Calculated properties

We ran DFT (r2SCAN) on CoIr in I4_1/amd, No. 141 and found that its ⟨q_Bader⟩(Co) is 0.41 e and its ⟨q_Bader⟩(Ir) is -0.41 e. We ran r2SCAN+rVV10 on CsNaPb2I6 in R3 and found that its ⟨q_Bader⟩(Cs) is 0.84 e, its ⟨q_Bader⟩(Na) is 0.88 e, its ⟨q_Bader⟩(Pb) is 1.02 e and its ⟨q_Bader⟩(I) is -0.63 e. When cubic double perovskite Ba2CaMoO6 is calculated with DFT (r2SCAN), the ⟨q_Bader⟩(Ba) is 1.61 e, the ⟨q_Bader⟩(Ca) is 1.56 e, the ⟨q_Bader⟩(Mo) is 2.88 e and the ⟨q_Bader⟩(O) is -1.28 e. When ScAgAuAl in F-43m is calculated with DFT (r2SCAN), the ⟨q_Bader⟩(Sc) is 1.60 e, the ⟨q_Bader⟩(Ag) is -0.85 e, the ⟨q_Bader⟩(Au) is -1.84 e and the ⟨q_Bader⟩(Al) is 1.08 e. When Ba2NiPtO6 in Fm-3m, No. 225 is calculated with r2SCAN+U, the ⟨q_Bader⟩(Ba) is 1.60 e, the ⟨q_Bader⟩(Ni) is 1.43 e, the ⟨q_Bader⟩(Pt) is 1.91 e and the ⟨q_Bader⟩(O) is -1.09 e. We ran r2SCAN+rVV10 on C30H34O8 in C2, No. 5 and found that its ⟨q_Bader⟩(C) is 0.25 e, its ⟨q_Bader⟩(H) is 0.04 e and its ⟨q_Bader⟩(O) is -1.10 e. When BiFe(BO3)2 in R-3, No. 148 is calculated with r2SCAN+U, the ⟨q_Bader⟩(Bi) is 2.09 e, the ⟨q_Bader⟩(Fe) is 2.02 e, the ⟨q_Bader⟩(B) is 2.41 e and the ⟨q_Bader⟩(O) is -1.49 e. When Sc2Al in P6_3/mmc, No. 194 is calculated with DFT (r2SCAN), the ⟨q_Bader⟩(Sc) is 1.21 e and the ⟨q_Bader⟩(Al) is -2.41 e. We ran DFT (r2SCAN) on Ca2Pt3Sn5 in Pnma, No. 62 and found that its ⟨q_Bader⟩(Ca) is 1.39 e, its ⟨q_Bader⟩(Pt) is -1.46 e and its ⟨q_Bader⟩(Sn) is 0.32 e. When EuPdIn in Pnma, No. 62 is calculated with DFT (r2SCAN), the ⟨q_Bader⟩(Eu) is 1.27 e, the ⟨q_Bader⟩(Pd) is -1.19 e and the ⟨q_Bader⟩(In) is -0.08 e. When Li2Tl3Br5 in Immm, No. 71 is calculated with r2SCAN+rVV10, the ⟨q_Bader⟩(Li) is 0.90 e, the ⟨q_Bader⟩(Tl) is 0.69 e and the ⟨q_Bader⟩(Br) is -0.77 e. We ran DFT (r2SCAN) on La3Pd2CuIn3 in P-62m and found that its ⟨q_Bader⟩(La) is 1.42 e, its ⟨q_Bader⟩(Pd) is -1.27 e, its ⟨q_Bader⟩(Cu) is -0.66 e and its ⟨q_Bader⟩(In) is -0.35 e. When Y4PtSe3 in I4/mmm, No. 139 is calculated with DFT (r2SCAN), the ⟨q_Bader⟩(Y) is 1.76 e, the ⟨q_Bader⟩(Pt) is -2.37 e and the ⟨q_Bader⟩(Se) is -1.56 e. When CsAlVF6 in Imma, No. 74 is calculated with r2SCAN+U, the ⟨q_Bader⟩(Cs) is 0.94 e, the ⟨q_Bader⟩(Al) is 2.64 e, the ⟨q_Bader⟩(V) is 1.63 e and the ⟨q_Bader⟩(F) is -0.87 e. When CuMg14CoO16 in Pmmm, No. 47 is calculated with r2SCAN+U, the ⟨q_Bader⟩(Cu) is 1.13 e, the ⟨q_Bader⟩(Mg) is 1.74 e, the ⟨q_Bader⟩(Co) is 1.32 e and the ⟨q_Bader⟩(O) is -1.68 e. We ran r2SCAN+rVV10 on GaGeSb in P-3m1, No. 164 and found that its ⟨q_Bader⟩(Ga) is 0.26 e, its ⟨q_Bader⟩(Ge) is 0.02 e and its ⟨q_Bader⟩(Sb) is -0.28 e. We ran DFT (r2SCAN) on LaAu2GaAl4 in P4/nmm, No. 129 and found that its ⟨q_Bader⟩(La) is 1.54 e, its ⟨q_Bader⟩(Au) is -3.21 e, its ⟨q_Bader⟩(Ga) is -1.52 e and its ⟨q_Bader⟩(Al) is 1.60 e. When CaPtGa in Pnma, No. 62 is calculated with DFT (r2SCAN), the ⟨q_Bader⟩(Ca) is 1.39 e, the ⟨q_Bader⟩(Pt) is -1.61 e and the ⟨q_Bader⟩(Ga) is 0.22 e. We ran DFT (r2SCAN) on Hf3Ti4TaN8 in R-3m, No. 166 and found that its ⟨q_Bader⟩(Hf) is 2.09 e, its ⟨q_Bader⟩(Ti) is 1.78 e, its ⟨q_Bader⟩(Ta) is 2.01 e and its ⟨q_Bader⟩(N) is -1.92 e. When Y8PdTe4Se3 in R-3m, No. 166 is calculated with r2SCAN+rVV10, the ⟨q_Bader⟩(Y) is 1.68 e, the ⟨q_Bader⟩(Pd) is -2.56 e, the ⟨q_Bader⟩(Te) is -1.48 e and the ⟨q_Bader⟩(Se) is -1.66 e. We ran r2SCAN+U on Mg2VWO6 in P1, No. 1 and found that its ⟨q_Bader⟩(Mg) is 1.76 e, its ⟨q_Bader⟩(V) is 1.96 e, its ⟨q_Bader⟩(W) is 2.87 e and its ⟨q_Bader⟩(O) is -1.39 e. When CaAl5 in P6/mmm, No. 191 is calculated with DFT (r2SCAN), the ⟨q_Bader⟩(Ca) is 1.35 e and the ⟨q_Bader⟩(Al) is -0.27 e. We ran r2SCAN+U on NaCu3F7 in C2/c, No. 15 and found that its ⟨q_Bader⟩(Na) is 0.92 e, its ⟨q_Bader⟩(Cu) is 1.43 e and its ⟨q_Bader⟩(F) is -0.75 e. We ran r2SCAN+rVV10 on C12H15O2S4Sb in P-1, No. 2 and found that its ⟨q_Bader⟩(Sb) is 1.27 e, its ⟨q_Bader⟩(H) is 0.05 e, its ⟨q_Bader⟩(C) is 0.04 e, its ⟨q_Bader⟩(O) is -1.13 e and its ⟨q_Bader⟩(S) is -0.04 e.